Task: estimate the G0W0@ωB97X-D3(BJ)//ωB97X-D3(BJ) result for gaseous RuEt(CO) (name: carbonyl(ethyl)ruthenium) (remark: not checked against measurements).
Answer: electron binding energy of occupied level 7, numbered downward from the highest with degenerate levels taken together 9.6 eV, electron binding energy of occupied level 8, numbered downward from the highest with degenerate levels taken together 9.8 eV, electron binding energy of occupied level 9, numbered downward from the highest with degenerate levels taken together 13.0 eV, electron binding energy of occupied level 10, numbered downward from the highest with degenerate levels taken together 13.6 eV, electron binding energy of occupied level 11, numbered downward from the highest with degenerate levels taken together 14.3 eV and electron binding energy of occupied level 12, numbered downward from the highest with degenerate levels taken together 14.6 eV